First-principles data

Task: estimate the HSE12s result for a neutral indium-site vacancy (site 1 of 4) in ordered InAs0.25Sb0.75 (P3m1, No. 156) (32-atom supercell).
Answer: density of states within about 0.4 eV of the Fermi energy 0.293 states/eV per atom